Calculated properties

With r²SCAN, we obtain for LiScTiO₄ (No. 26) a density of 3.60 g/cm³, an energy above competing phases of 32 meV/atom and a cohesive energy of 6.39 eV/atom.
Calculations on BiMgS₂Br (No. 12) with r²SCAN yield a density of 5.20 g/cm³, an energy above competing phases of -24 meV/atom and a cohesive energy of 3.33 eV/atom.
Measurements on PbI2 (P-3m1) find a density of 6.2 g/cm³ (300 K) and a cohesive energy of 140.5 kcal/mol (298 K). With GGA-PBE, we obtain for plumbous iodide (No. 190) a density of 6.05 g/cm³, an energy above competing phases of 102 meV/atom and a cohesive energy of 2.43 eV/atom.
With r²SCAN, we obtain for Sr2CrVO6 (Fm-3m) a density of 5.52 g/cm³ and a cohesive energy of 5.81 eV/atom.
Experimentally, USbAs (Cu2Sb type, P4/nmm) has a density of 9.9 g/cm³ (X-ray density, X-ray diffraction). Calculations on USbAs (No. 139) with r2SCAN+rVV10 yield a density of 9.75 g/cm³, a cohesive energy of 4.68 eV/atom and a states at Fermi level of 0.189 per eV per atom.
With r2SCAN+rVV10, we obtain for YB (No. 166) a density of 4.85 g/cm³, an energy above competing phases of 60 meV/atom and a cohesive energy of 5.75 eV/atom.
With r2SCAN+D4, we obtain for SClF (No. 4) a density of 2.29 g/cm³.
With r²SCAN, we obtain for Ti₂Mo₃As₄ (No. 12) a density of 7.25 g/cm³, an energy above competing phases of 24 meV/atom, a cohesive energy of 4.80 eV/atom and a states at Fermi level of 0.45 per eV per atom.